Crystal  Symmetry  System  Method  Result
Ga7AlTeSe7  P3m1  at p = 4 GPa  HSE06+D3  atomic volume 23.0 Å3/atom
Mg2Au2Ga  Immm  -  rev-vdW-DF2  density of states within about 0.2 eV of the Fermi energy 0.283 states/eV per atom
LaYAsSb  R3m  -  MACE-MPA-0 (machine-learned potential)  G_Hill 37.30 GPa; Hill Young's modulus EH 92.69 GPa; elastic stiffness coefficient c11 104.7 GPa; elastic stiffness coefficient c12 31.83 GPa; elastic stiffness coefficient c13 41.91 GPa; elastic stiffness coefficient c33 99.33 GPa
La3Ga4  Immm  -  SOGGA  density of states within about 0.2 eV of the Fermi energy 0.784 states/eV per atom